PBEsol predicts that In4SnSe8 (R3m) has a heat of formation of -0.45 eV/atom.
SevenNet-l3i5 (machine-learned potential) gives TiCoAl (P-62m, #189) (remark: without LO-TO splitting) an ω_max(Γ) of 379 cm⁻¹.
AM05 gives CoNi8CuSn2 (P3m1) a magnetic moment per atom of 0.26 μ_B/atom.
PBEsol gives erbium oxyfluoride (ErOF) (Cmme, #67) a highest spin moment of any atom of 2.858 μB.
HSE06 gives Mg₂Zn₂TeS₃ (Cm, #8) a calculated band gap of 2.50 eV.
LDA predicts that lithium tantalate (LiTaO₃) (Cmmm, #65) has a me* of 0.49 m_e.
PBEsol gives tungsten mononitride (WN) (P6₃mc, #186) (under biaxial strain of +0.8% in the (0001) plane) a D(E) averaged from about 0.4 eV below to about 0.4 eV above EF of 0.387 states/eV per atom and a direction-averaged in-plane stress σip (positive for tension) of 4.620 GPa.
PBEsol+DMFT predicts that FeCo₄AgGa₂ (P4/mmm, #123) (in the unit cell of FeRh₄AgGa₂) has a largest persistent d-electron local moment in the paramagnet of 2.605 μB and a largest instantaneous d-shell magnetic moment of 2.802 μB.
HSE12 predicts that scandium dioxide (ScO₂) (C2/m, #12) (under biaxial strain of +2.4% in the (001) plane, other dimensions fixed) (remark: doubtful: the k-points may have missed a band edge, or a crossing of bands) has a me* of 1.36 m_e.
BEEF-vdW gives TaCoRu (P6₃/mmc, #194) a calculated band gap of 0.00 eV.
PET-MAD-S 1.6+D3(BJ) (machine-learned potential) predicts that Fr₃HCl₂ (P-3m1, #164) has an isotropic shear modulus μ (Hill approximation) of 6.38 GPa, an E_VRH of 16.56 GPa, an elastic stiffness c11 of 22.01 GPa, an elastic stiffness c12 of 9.20 GPa, an elastic stiffness c13 of 9.13 GPa and an elastic stiffness c33 of 24.21 GPa.
HSE06 gives Cd₂HgO₃ (Imm2, #44) a calculated band gap of 0.33 eV.
HSE06 predicts that AgSnSb (P3m1, #156) has a calculated band gap of 0.00 eV.
PET-MAD-S 1.6 (machine-learned potential) gives Zn3Sb2 (C2/m) (+2.4% biaxial strain in the (010) plane) an elastic strain energy of 6.883 meV atom⁻¹ and a direction-averaged in-plane stress σip (positive for tension) of 1.736 GPa.
MACE-MPA-0+D3(BJ) (machine-learned potential) gives a 2D sheet of cadmium(II) bromide (CdBr₂) a lowest zone-centre optic mode frequency (negative when imaginary) of 63.60 cm⁻¹.
LAK gives Na₂ScBiSe₂S₂ (P2/m, #10) (under biaxial strain of +1.5% in the (001) plane, other dimensions fixed) a strong optical absorption onset E_onset at 10 μm⁻¹ of 2.810 eV, a 589 nm reflectivity of 24.89 %, a real refractive index (589 nm) of 2.991, an extinction coefficient at 589 nm of 0.000, a real refractive index (193 nm) of 0.873 and an extinction coefficient at 193 nm of 1.838.
MACE-MPA-0 (machine-learned potential) gives PuIn₂ (Fd-3m, #227) a polycrystalline longitudinal sound velocity of 3.074 km/s, a S-wave velocity of the polycrystalline material of 1.774 km/s and a Debye temperature derived from elastic moduli of 198.6 K.
vdW-DF2 predicts that fluorine (F) (R-3m, #166) (at 2 GPa) has a me* of 1.25 m_e.
CHGNet 0.3.0 (machine-learned potential) predicts that In₂VAsO₈ (I-4, #82) (remark: without LO-TO splitting) has an ω_max(Γ) of 724 cm⁻¹.
PET-OMat-S (machine-learned potential) gives WNb2Co (R-3m) a lowest zone-centre optic mode frequency (negative when imaginary) of -48.19 cm⁻¹.
r2SCAN gives TiTa2MoO6 (R3) a calculated band gap of 0.00 eV.
PBEsol gives GaBPAs (R3m, #160) an elastic stiffness c13 of 43.78 GPa, an elastic stiffness c33 of 248.3 GPa, an elastic stiffness c44 of 65.87 GPa, a ν_VRH of 0.209, a Vickers hardness (empirical model) of 11.21 GPa and a polycrystalline longitudinal sound velocity of 6.612 km/s.
TASK predicts that Ga₄Te₂SeS (R3m, #160) (remark: doubtful) has a me* of 0.25 m_e.
r2SCAN predicts that RuAl3 (P63/mmc) (+1% biaxial strain in the (11-20) plane) has a calculated band gap of 0.00 eV.
PBEsol predicts that CsTaAs2O8 (C2/m) has a strong optical absorption onset E_onset at 10 μm⁻¹ of 4.160 eV, a 589 nm reflectivity of 10.41 %, a real refractive index (589 nm) of 1.953, an extinction coefficient at 589 nm of 0.000 and a real refractive index (193 nm) of 1.696.
MS-PBEl gives WMn₂B₄ (Immm, #71) (under biaxial strain of +4.5% in the (010) plane, other dimensions fixed) a magnetic moment per atom of 0.59 μ_B/atom.
PET-OMat-S (machine-learned potential) predicts that Hf₂MnCo₃ (P6₃/mmc, #194) (remark: not the ground state) has an elastic stiffness c44 of 52.42 GPa, a ν_VRH of 0.314, a polycrystalline longitudinal sound velocity of 4.577 km/s, a S-wave velocity of the polycrystalline material of 2.386 km/s and a Debye temperature derived from elastic moduli of 332.5 K.
WC gives KAg₂PCl₆ (R3, #146) a calculated band gap of 2.69 eV.
PBEsol+DMFT predicts that ScNbO4 (P-4m2) (on the lattice of YNbO4) has a largest persistent d-electron local moment in the paramagnet of 0.000 μB and a largest instantaneous d-shell magnetic moment of 1.344 μB.
HSE06+D3 gives C4H6N2Se2Ge (Pmmn) a volume per atom of 15.1 A^3/atom.
HSE06 predicts that AgSc₂AsSe₂ (I-4m2, #119) (in the unit cell of AgIn₂AsSe₂) has a calculated Eg^dir of 2.534 eV.
PBEsol predicts that Zn3Cd5S8 (Pm) has a heat of formation of -0.68 eV/atom.